barium zinc oxide Ba₃ZnO₄ [R3̄c, #167]
functional: strained cells' levels (r²SCAN, without spin-orbit coupling)
deformation potential Ξ of the conduction band: 2.1 eV

scheelite SrWO4 [I41/a]
functional: strained cells' levels (r²SCAN, without spin-orbit coupling)
deformation potential Ξ of the conduction band: 0.9 eV

aluminum selenide AlSe [P6₃/mmc, #194]
functional: strained cells' levels (r²SCAN, without spin-orbit coupling)
deformation potential Ξ of the conduction band: 2.7 eV

Ga1 Mg2 N4 P1 [Pc, #7], temperature: 600, bands: hse06, carriers: electrons, doping: 19
functional: strained cells' levels (r²SCAN, without spin-orbit coupling)
deformation potential Ξ of the conduction band: 5.9 eV

aluminum tungsten oxide AlWO₄ [C2/m, #12]
functional: strained cells' levels (r²SCAN, without spin-orbit coupling)
deformation potential Ξ of the conduction band: 2.5 eV

Os1 Sb1 Te1 [P2₁/c, #14]
functional: strained cells' levels (r²SCAN, without spin-orbit coupling)
deformation potential Ξ of the conduction band: 3.6 eV

silver cadmium aluminum telluride AgCd₂AlTe₄ [I4̄2m, #121]
functional: strained cells' levels (r²SCAN, without spin-orbit coupling)
deformation potential Ξ of the conduction band: 6.0 eV

Cs2SnSe3 [C2/m]
functional: strained cells' levels (r²SCAN, without spin-orbit coupling)
deformation potential Ξ of the conduction band: 0.7 eV